Simulation summary

compound  system  functional  remark  molecular adsorption energy (negative if bound) [eV]
TiN (100), bare  (tert-butyl)(dimethylamino)dimethylsilane adsorbed, simulation cell cross-section 1.16 nm²  optB88-vdW//r2SCAN+rVV10  not checked against measurements  -1.06
amorphous SiO2 with 4.1 OH per nm²  HfCl4 adsorbed on a full inhibitor layer of bis(dimethylamino)dimethylsilane (bound by SiMe2(NMe2)2 + H* → SiC4H12N* + C2H7N; 2.1 per nm²), 1.45 nm² cell  r2SCAN+rVV10  not checked against measurements; one patch of a glass that a learned potential made; the slab has a lower form  -1.10
amorphous Si3N4 with 4.3 NH2 and 4.3 NH per nm²  MoCl5 adsorbed on a full inhibitor layer of methanesulfonic acid (bound by MeSO3H + NH2* → CH3SO3* + NH3; 3.4 per nm²), 1.16 nm² cell  rev-vdW-DF2//r2SCAN+rVV10  not checked against measurements; one patch of a glass that a learned potential made; the slab has a lower form  -0.66
bare Ru(0001) surface  H2 adsorbed on a full inhibitor layer of aniline (bound by aniline → C6H6N* + ½ H2; 1.9 per nm²), simulation cell cross-section 1.57 nm²  r2SCAN+rVV10  this method missed its lab check on layers' densities and losses  -0.56
amorphous HfO<sub>2</sub> with 6.7 OH/nm²  HfCl4 adsorbed on a full inhibitor layer of 2,2,6,6-tetramethyl-3,5-heptanedione (enol) (bound by Hthd + OH* → C11H19O2* + H2O; 1.7 per nm²), simulation cell cross-section 1.19 nm²  HSE06-D3(BJ)//r2SCAN+rVV10  not checked against measurements; one patch of a glass that a learned potential made  -0.60
bare W(110) surface  AlCl3 adsorbed on a full inhibitor layer of butanethiol (bound by BuSH → C4H9* + S* + ½ H2; 2.7 per nm²), simulation cell cross-section 1.48 nm²  rev-vdW-DF2//r2SCAN+rVV10  not checked against measurements; the inhibitors move aside, over an unknown barrier  -1.69
amorphous Al2O3 with 7.2 OH per nm²  isopropoxodimethylaluminium adsorbed on a full inhibitor layer of acetylacetone (enol) (bound by Hacac + OH* → C5H7O2* + H2O; 3.6 per nm²), 1.11 nm² cell  r2SCAN+rVV10  not checked against measurements; one patch of a glass that a learned potential made; the slab has a lower form  -1.62
bare Cu(111) surface  methoxo(methyl)bis(methylcyclopentadienyl)hafnium adsorbed on a full inhibitor layer of butanethiol (bound by BuSH → C4H9S* + ½ H2; 6.1 per nm²), simulation cell cross-section 1.48 nm²  r2SCAN+rVV10  not checked against measurements  -0.54
bare Mo(110) surface  (dimethylamino)dimethyl(octyl)silane adsorbed, simulation cell cross-section 1.54 nm²  rev-vdW-DF2//r2SCAN+rVV10  this method missed its lab check on desorption; crowded by its periodic images  -1.81
H-terminated Si(100)-(2×1), one H per surface dimer atom  SiH3(NSi2H6) adsorbed, simulation cell cross-section 1.18 nm²  optB88-vdW//r2SCAN+rVV10  not checked against measurements  -0.58